Calculated properties

At the PBEsol level, tetragonal CaLaAg (space group No. 107) shows a stiffness matrix element C13 of 26.29 GPa, a stiffness matrix element C33 of 45.27 GPa, a stiffness matrix element C44 of 22.16 GPa, a Voigt-Reuss-Hill Poisson ratio ν_VRH of 0.287, a longitudinal sound velocity v_l (polycrystalline) of 3.215 km/s and a polycrystalline transverse sound velocity of 1.758 km/s.
According to LDA, monoclinic Na2YSbTe4 (space group No. 10) has a computed minimum direct band gap of 1.169 eV.
According to r²SCAN, tetragonal In4Al2Sb3As3 (space group No. 115) ((001) in-plane biaxial strain of -1.2%) has an a of 4.328 angstrom, a lattice parameter c of 18.84 angstrom, a ρ_calc of 5.191 g/cm3, an average nearest-neighbor distance of 2.633 angstrom, a distance from antimony to the closest atom in its first coordination shell of 2.652 angstrom and a distance from antimony to the furthest atom in its first coordination sphere of 2.787 angstrom.
At the LDA level, cubic NbPt3 (space group No. 221) (uniaxial [001] strain of -1.5%) shows a D(E) averaged from about 0.2 eV below to about 0.2 eV above E_F of 1.359 states/eV per atom and a mean carrier speed at the Fermi energy of 2.513 10⁵ m/s.
At the r2SCAN+D3(BJ) level, TiSe3 (space group Cmcm) shows an a of 5.309 angstrom, a b-axis lattice constant of 18.54 angstrom, a lattice parameter c of 3.549 angstrom, a ρ_calc of 5.414 g/cm3 and an average nearest-neighbor distance of 2.453 angstrom.
According to PET-OMAD-S (machine-learned potential), trigonal ordered In0.5Ga0.25Al0.25As (space group No. 156) has a Voigt–Reuss–Hill shear modulus of 28.95 GPa, a Hill-averaged Young's modulus of 74.63 GPa, a stiffness matrix element C11 of 99.34 GPa, a stiffness matrix element C12 of 43.74 GPa, a stiffness matrix element C13 of 31.20 GPa and a stiffness matrix element C33 of 119.4 GPa.
At the HSE06 level, triclinic Zn2HgSe3 (space group No. 1) shows a CBM effective mass of 0.14 m_e.
At the LDA level, trigonal Ga2NSb (space group No. 156) (shear strain of +4.5% between the [1-100] and [0001] directions) shows a shearing stress of 0.818 GPa.
At the PBEsol level, W5Nb (space group P4/mmm) shows a D(E) averaged from about 0.2 eV below to about 0.2 eV above E_F of 0.423 states/eV per atom.
According to PBEsol, tetragonal NiIr7 (space group No. 139) (constrained to the NiCu7 lattice) has a bulk modulus B of 897 GPa.
According to PBEsol, tetragonal SrNiMnGe2 (space group No. 119) ((110) in-plane biaxial strain of -1%) has a magnetization M of 0.54 μ_B/atom.
At the r2SCAN+rVV10 level, monoclinic C6H8Cl2N2Ni (space group No. 13) (pressurized to 1.5 GPa) shows a volume of 10.0 Å³ per atom.
According to optB88-vdW, monoclinic RbVOI4 (space group No. 12) has a D(E) averaged from about 0.2 eV below to about 0.2 eV above E_F of 0.586 states/eV per atom, a degree of spin polarisation around E_F of 33.64 % and a maximum spin magnetic moment on a single atom of 1.029 Bohr magnetons.
According to LDA, tetragonal ZrVMoGa4 (space group No. 119) (remark: doubtful: it includes the strain energy of another functional's geometry) has a formation enthalpy of -0.41 eV/atom.
At the HSE06 level, cubic Ba3IrO6 (space group No. 225) shows a magnetization M of 0.30 μ_B/atom.
At the MGGAC level, monoclinic C8H6Se2 (space group No. 14) (pressurized to 1 GPa) shows a hole conductivity effective mass (directional harmonic mean) of 2.340 m_e.